First-principles data

Calculations on H interstitial in amorphous In-Ga-Zn-O (In:Ga:Zn = 2:2:1) (mean over sites) with HSE06 (relaxed in HSE06) (remark: a learned potential made the glass; not checked against measurements; the RPA puts such levels lower in energy) yield a +1/-1 charge-state transition level measured downward from the CBM (non-hydride configurations excluded at -1) of -0.90 eV.
Calculations on the tetragonal (P42/nmc) phase of ZrO2 doped with Sc on 12.5% of cation sites, with 3.12% of the O sites vacant for charge compensation (stress-free, one quasi-random Zr28Sc4O62 cell) with LDA (remark: the same calculation in r2SCAN+rVV10 missed its lab check; the polar phase is strongly distorted) yield an energy difference from the polar Pca2_1 phase, E − E(Pca2_1) of -29.6 meV per formula unit.